ScMnSe3 (Pnma, orthorhombic) by r2SCAN -> formation energy -1.3 eV/atom
TaSe5 (Cmcm) by r2SCAN+D3(BJ) -> volume 25 Å³/atom
Sc5HfAu4 (P4/mmm, tetragonal) by PBEsol (remark: without LO-TO splitting) -> highest zone-center phonon 239 cm-1
RbSbF4 (C2) by SevenNet-0 (machine-learned potential) (remark: without LO-TO splitting) -> highest zone-center phonon 481 cm-1